With r2SCAN meta-GGA, we obtain for a substitutional Cr impurity in fcc Au (remark: the same calculation in PBEsol missed its lab check) an isotropic principal value of the elastic dipole (positive if it expands the crystal) of -1.7 eV.
Calculations on the aqueous Sc(OH)F(H2O)-OSc(OH)2(H2O) + HF reaction (Sc–O cleavage, Sc2O3 cluster model) (explicit solvation by 3 extra H2O, etchant conc. 1 M, alternate mechanism to the lowest found, via initial addition of the new ligand to the metal) with r²SCAN-D4/SMD//B3LYP-D4 (remark: this method missed its lab check; the metal has fewer neighbors than in many solids, so may react far more easily than its film; the metal may hold too few waters; ωB97M-V's barriers on metals are below measured ones; forms with a further bridge, which can be much lower, were left out) yield a Gibbs energy barrier at 25 °C (largest rise from the reactants or any minimum reached first) of 44.7 kJ/mol.
Calculations on the gas-phase ion-pair formation e⁻ + SiMe2Cl → SiMe2⁺ + Cl⁻ + e⁻ with B2GP-PLYP-D3(BJ)//ωB97X-D3(BJ) (remark: not checked against measurements) yield a thermochemical threshold energy at 0 K of 7.94 eV.
With PBEsol ΔSCF on r²SCAN geometries, we obtain for an O atom (bonded to 2 Al at 1.76 to 1.79 Å and 1 Ru at 2.12 Å; 2.2 Å into the amorphous Al2O3 from the electrode's outer plane) in a stack of amorphous Al2O3 sandwiched between two Ru(0001) electrodes (remark: atoms' shifts narrowly missed their lab check; one small model of the interface; the stack has a lower, rebuilt form; the oxide's binding energies are probably too high) a core-level O 1s binding energy (from the Fermi level, calibrated to one measured line) of 530.30 eV.
Calculations on the gas-phase dissociative ionization e⁻ + Mo(NCMe) → Mo⁺ + MeCN + 2 e⁻ (NCMe: acetonitrile) with CCSD(T)//ωB97X-D3(BJ) (remark: not checked against measurements) yield a thermochemical threshold energy at 0 K of 7.69 eV.
With scalar-relativistic CCSD(T), we obtain for a free pair of neutral magnesium and calcium atoms (lowest-energy spin-unrestricted solution found) (remark: less sure, as one determinant describes the pair poorly; unlike r2SCAN's) a net number of unpaired spins (2.4 Å apart) of 0.00, a net number of unpaired spins (2.6 Å apart) of 0.00 and a net number of unpaired spins (2.8 Å apart) of 0.00.
Calculations on Mo on the Ti site in TaTiN2 in I41/amd (alloy with ordered site occupancies) with PBEsol on r²SCAN geometries (remark: not checked against measurements) yield a solution energy (against bulk Mo and bulk Ti) of 3.44 eV.
Calculations on the aqueous equilibrium [PtCl(OH)5]²⁻ + Cl⁻ + H⁺ ⇌ [PtCl2(OH)4]²⁻ + H2O with ωB97M-V/SMD//B3LYP-D4 with no outer waters and a literature proton hydration energy (remark: not checked against measurements, and ωB97M-V/SMD's mean absolute error on binding constants is 8.1 log units) yield a log10 of the equilibrium constant at 25 °C of 13.5 and a standard Gibbs energy of reaction at 25 °C of -77.2 kJ/mol.